Relaxed structures from a DFT study of CO adsorbed on GaN(0001), with H on three in four of the top Ga atoms

They can include metastable forms and reference structures, such as a clean host or a free molecule. Learned potentials proposed many of the starting structures, and made any amorphous part.

A slab (CGa48H18N48O), relaxed in r2SCAN+rVV10 with the first 57 atoms held:
116
Lattice="11.0056 0 0 -5.5028 9.5311 0 0 0 28" pbc="T T F"
H 1.828 0.011 5
H -0.904 1.589 5
H 1.828 3.166 5
H 7.331 3.188 5
H 4.598 4.766 5
H 7.331 6.343 5
H 1.828 6.365 5
H -0.904 7.943 5
H 1.828 9.52 5
N 7.339 0.003 6.02
N 4.586 1.589 5.953
N 10.085 1.589 6.02
N 1.836 3.18 6.02
N 7.339 3.174 6.02
N -0.917 4.766 5.953
N 4.582 4.766 6.02
N -3.667 6.357 6.02
N 1.836 6.351 6.02
N -0.921 7.943 6.02
N 4.586 7.943 5.953
N -3.667 9.528 6.02
Ga 3.708 0.068 6.603
Ga 0.917 1.589 6.64
Ga 6.341 1.589 6.603
Ga 3.708 3.109 6.603
Ga -1.795 3.245 6.603
Ga 0.839 4.766 6.603
Ga 6.42 4.766 6.64
Ga -1.795 6.286 6.603
Ga 3.708 6.422 6.603
Ga 0.917 7.943 6.64
Ga 6.341 7.943 6.603
Ga 3.708 9.463 6.603
N 3.668 0 8.559
N 9.171 0 8.559
N 0.917 1.589 8.559
N 6.42 1.589 8.559
N -1.834 3.177 8.559
N 3.668 3.177 8.559
N 0.917 4.766 8.559
N 6.42 4.766 8.559
N -1.834 6.354 8.559
N 3.668 6.354 8.559
N -4.586 7.943 8.559
N 0.917 7.943 8.559
Ga 1.834 0 9.197
Ga 7.337 0 9.197
Ga -0.917 1.589 9.197
Ga 4.586 1.589 9.197
Ga 1.834 3.177 9.197
Ga 7.337 3.177 9.197
Ga -0.917 4.766 9.197
Ga 4.586 4.766 9.197
Ga -3.668 6.354 9.197
Ga 1.834 6.354 9.197
Ga -0.917 7.943 9.197
Ga 4.586 7.943 9.197
N 1.833 0.007 11.133
N -0.912 1.589 11.134
N 4.586 1.589 11.146
N 1.833 3.17 11.134
N 7.331 3.181 11.134
N 4.592 4.763 11.133
N 7.334 6.349 11.134
N 1.831 6.359 11.134
N -0.911 7.946 11.133
N 1.828 9.527 11.134
N -0.917 4.766 11.167
N 4.585 7.943 11.167
Ga 9.153 0.025 11.776
Ga 0.918 1.589 11.822
Ga 6.429 1.589 11.785
Ga 3.664 3.185 11.785
Ga 9.153 3.152 11.776
Ga 0.947 4.762 11.776
Ga 6.419 4.765 11.822
Ga 3.656 6.326 11.776
Ga -1.847 6.382 11.776
Ga -4.556 7.946 11.776
Ga 0.917 7.944 11.822
Ga -1.839 9.523 11.784
N 9.157 0.021 13.74
N 0.915 1.589 13.734
N 6.434 1.589 13.725
N 3.661 3.19 13.724
N 9.157 3.156 13.74
N 0.942 4.764 13.74
N 6.421 4.768 13.734
N 3.657 6.332 13.74
N -1.846 6.377 13.74
N -4.561 7.944 13.74
N 0.918 7.941 13.734
N -1.842 9.518 13.724
Ga -0.917 4.766 14.008
Ga 4.585 7.943 14.008
Ga 4.585 1.588 14.17
Ga 1.833 0.022 14.473
Ga -0.891 1.589 14.491
Ga 1.833 3.155 14.473
Ga 7.318 3.189 14.474
Ga 4.605 4.755 14.474
Ga 7.324 6.332 14.492
Ga 1.821 6.377 14.492
Ga -0.898 7.953 14.473
Ga 1.815 9.519 14.474
H 1.881 0.023 16.027
H 7.294 0.028 16.028
H 10.085 1.588 16.041
H 7.294 3.149 16.028
H 1.88 3.154 16.027
H 4.582 4.714 16.028
H -3.667 6.357 16.041
H 1.835 6.351 16.041
H -0.921 7.995 16.027
C 4.575 1.581 16.4
O 4.566 1.574 17.518
